the gas-phase protolysis Pt(CH3)CpCl2 + HCl → PtCpCl3 + CH4 | r2SCAN-D4//ωB97X-D3(BJ) (remark: the same calculation in ωB97M-V missed its lab check on transition metals' reaction enthalpies) | ΔH_r(T = 298 K): -20.8 kJ mol⁻¹
BAs (F-43m) with C on 6.25% of the B sites (2.3×10²¹ cm⁻³), periodic array of neutral dopants, at the undoped r2SCAN lattice, no spin-orbit coupling | LAK on r2SCAN geometries (remark: not checked against measurements) | free-electron-to-donor ratio n/N_D: 1
4H-SiC, Mg substitutional on Si next to a Ti substitutional on Si, 4H polytype, charge -1, spin 1/2, on the quasi-cubic site of Si and the quasi-cubic site of Si, about C1 symmetry, nucleus: Ti with 4 C at 1.92 to 2.03 Å, part of the defect, 4.97 Å from the atom with the most spin | HSE06 (remark: transition-metal guests' couplings missed their lab check; much of the isotropic part may be the PAW potential's error; the orbital term is left out, and may be large) | ⁴⁷Ti principal hyperfine coupling constant (smallest in magnitude): 0.09 MHz | intermediate-magnitude principal value of the ⁴⁷Ti hyperfine tensor: 1.08 MHz | ⁴⁷Ti principal hyperfine coupling constant (largest in magnitude): 2.10 MHz | core-polarization contribution to the ⁴⁷Ti isotropic hyperfine coupling: 1.98 MHz
fourth transition state in the aqueous cleavage of the Si-N bond of Si(NHSiH3)F2-NHSiH3 (a cluster model of silicon nitride) by two HF, 3 further explicit waters, etchant at 1 mol/L, its parts already together, associative path; at this point: Si-O forms | ωB97M-V/SMD//B3LYP-D4 | Wiberg bond index of the Si–N bond to the leaving group: 0.52 | IAO-derived charge of the silicon center: 1.98 e | IAO charge on the leaving N: -0.94 e | forming-bond Si–O Wiberg index: 0.04
Pb-alloyed CaTiO3 perovskite with 6 Pb on the Ca sublattice per 8 formula units, one quasi-random cell, stress-free, space group Pmm2, pseudocubic axes a ≤ b ≤ c, single domain at 0 K and fixed strain | LDA (remark: the same calculation in r2SCAN+rVV10 missed its lab check; functionals give different forms of the perovskite cell; the cell is polar, so this may be a frozen ferroelectric's response; one mode may be slightly unstable; r2SCAN+rVV10 overestimates undoped CaTiO3's permittivity) | average static dielectric constant: 74.1 | a-axis static dielectric constant: 94.1 | static κ along the b axis: 99.4 | c-axis static dielectric constant: 28.7
H2O2-induced Si–C bond oxidation in aqueous medium for a cluster mimicking low-k SiOC:H (Si(OH)2F-CH3), stepwise oxidative pathway, 1 M etchant, 3 added explicit waters | ωB97M-V/SMD//B3LYP-D4 (remark: this method missed its lab check; probably too high, as this functional overestimates saddles with a long O-O bond) | Gibbs energy of the second transition state relative to the separated reactants (C-O forms, Si-C breaks and O-O breaks, 25 °C): 158.8 kJ/mol
amorphous SiO2 with 4.1 OH/nm², those unreacted O-H bonds that were held in place (3 per cell) around the step O-H* + O-SiCl3* → (O)2SiCl2* + HCl (earlier: SiCl4 binds at O-H and loses Cl as HCl), A_cell = 1.5 nm² | finite-field PBEsol (remark: not checked against measurements; one small patch, and a learned potential made the glass; the product may have lower forms; each bond is taken as a local mode) | ΣI_IR of their stretches (after the step, E ∥ surface normal): 99 km/mol
free-standing rock-salt (Fm-3m) ZnO(110) slab with 10 cation layers, (2×2) cell, 3 H2O(ads)/51 Å² on each side | r2SCAN+rVV10 (remark: not checked against measurements) | ⟨q_Bader⟩ of cations in cation layer 1 (surface layer = 1, average of both faces): 1.31 e | ⟨q_Bader⟩ of cations in cation layer 2 (surface layer = 1, average of both faces): 1.33 e | ⟨q_Bader⟩ of cations in cation layer 3 (surface layer = 1, average of both faces): 1.32 e | ⟨q_Bader⟩ of cations in cation layer 4 (surface layer = 1, average of both faces): 1.32 e | ⟨q_Bader⟩ of cations in cation layer 5 (surface layer = 1, average of both faces): 1.32 e
aqueous [Hf(C5H7O2)2(H2O)4]²⁺, square antiprismatic, singlet, ligand bound by 4 carbonyl O; ligand, in any protonation state: acetylacetonate | ωB97M-V/SMD//B3LYP-D4 with no outer waters | lowest Wiberg bond order from Hf to the ligand's carbonyl O: 0.52 | highest Wiberg bond order from Hf to the ligand's carbonyl O: 0.54 | minimum hafnium–water Wiberg bond index: 0.33 | greatest Hf–O_w Wiberg index among the water ligands: 0.36
glassy ZnSnO3, reaction Zn-O + NH3 → Zn-NH2 + H-O of one molecule with one Zn-O bond, one Zn–O bond (2.01 Å, chosen for a low saddle-point energy), Zn under attack 4-fold coordinated by O, leaving O shared by 2 Sn and 1 Zn at 98° and 132° to the bond | transition-state theory on r2SCAN+rVV10 (remark: not checked against measurements; a learned potential made the glass; other bonds change too; the search is unsure in glasses with a metal; rough, as the saddle's unstable mode wasn't resolved; a higher saddle may lie on the way; no tunnelling or back reaction) | log10 of the rate constant in s⁻¹ from the pre-reaction complex at 400 °C: 8.7 | log10 of the rate constant in s⁻¹ from the pre-reaction complex at 900 °C: 10.3
wurtzite GaN (P63mc), Mn substitutional on Ga next to a N vacancy, charge 0, spin 5/2, about Cs symmetry, nucleus: Ga with 4 N at 1.91 to 1.95 Å, 3.16 Å from the atom with the most spin | r2SCAN on HSE06 geometries | ⁶⁹Ga quadrupole coupling constant: -8.58 MHz | spin density integrated over the atom's Voronoi cell: 0.010 electrons
the aqueous cleavage of the Si-N bond of SiF3-NHSiH3 (a cluster model of silicon nitride) by HF2⁻, 4 further explicit waters, etchant at 1 mol/L, associative path | LC-ωPBE-D3(BJ)/SMD//B3LYP-D4 (remark: this method missed its lab check; ωB97M-V's Si-N barriers are far below those from measured etch rates) | maximum Gibbs energy rise from the reactants or any minimum to a later transition state at 25 °C: 31.9 kJ mol⁻¹ | log10(k_Eyring/s⁻¹) per bond at 25 °C with 1 mol/L etchant: 7.2
amorphous oxide with a metal composition of In:Ga:Zn = 3:2:1, O atom (bonded to 3 In and 1 Ga at 1.86 to 2.54 Å), defect-free, melt-quenched sample 8 | HSE06 on r2SCAN geometries (remark: such values missed their lab check; a learned potential made the glass) | ¹⁷O C_Q: -3.02 MHz
CuAl2 (I4/mcm), cleavage on the (101) plane, C16 structure, cut between atomic planes 1.20 Å apart, with Al outermost on both sides | r²SCAN | rigid decohesion energy at an opening of 0.15 Å: 0.080 J/m2 | rigid decohesion energy at an opening of 0.3 Å: 0.262 J/m2 | rigid decohesion energy at an opening of 0.45 Å: 0.498 J/m2 | rigid decohesion energy at an opening of 0.55 Å: 0.668 J/m2 | rigid decohesion energy at an opening of 0.6 Å: 0.753 J/m2 | rigid decohesion energy at an opening of 0.8 Å: 1.079 J/m2
hydroxylated monoclinic HfO2(-111) surface (2.3 terminal OH/nm², 2.3 bridging OH/nm²), Hf atom (in C8H18HfO2; bonded to 2 O, and to 3 O of the surface) of the adsorbed product of the step O-H* + O-Hf(OtBu)3* → (O)2Hf(OtBu)2* + tBuOH (earlier: Hf(OtBu)4 binds at O-H and loses OtBu as tBuOH), adsorbed at an areal density of 0.76/nm² | r2SCAN+rVV10 (remark: the product may have lower forms) | minimum Hf–O bond length: 1.92 Å | largest bond length d(Hf–O): 2.12 Å | length of the shortest bond from hafnium to surface oxygen: 1.92 Å | longest adsorbate–surface Hf–O bond: 2.28 Å | height along the surface normal, measured from the adsorbate-free slab's topmost heavy atom: 0.4 Å
wurtzite AlN (P63mc), C substitutional on N next to a Zn substitutional on Al, charge -1, spin 1/2, about C3v symmetry, nucleus: Al with 4 N at 1.85 to 1.90 Å, 3.74 Å from the atom with the most spin, mean of 6 alike | DD-PBE0 on HSE06 geometries (remark: the isotropic part lacks core polarization) | ²⁷Al Fermi contact coupling A_iso: -1.20 MHz | ²⁷Al anisotropic hyperfine constant b (A∥ = a + 2b): 0.32 MHz